Simulation summary

Compound	System	Functional	Remark	Energy relative to 0.25 perovskite CaTiO3 + 0.75 perovskite NdAlO3 [meV per formula unit]
perovskite CaTiO$_{3}$:Nd,Al (6 Nd_Ca + 6 Al_Ti per 8 f.u.)	one quasi-random cell, stress-free	DFT (PBEsol)	not checked against measurements	46.3